Calculated properties

| Crystal | Symmetry | System | Theory | Remark | Result |
|---|---|---|---|---|---|
| rhombohedral ordered CdSe0.5Te0.5 | R3m | - | PET-MAD-S 1.6 (machine-learned potential) | - | energy relative to the P-3m1 structure -134.1 meV/atom |
| tetragonal Mn6RuPdN2 | P4/mmm | (001) plane strained biaxially by +0.75% | GGA-PBEsol | doubtful | density of states within about 0.2 eV of the Fermi level 0.776 states/eV per atom; spin polarisation near the Fermi level 12.14 %; largest spin moment on one atom 3.258 μB |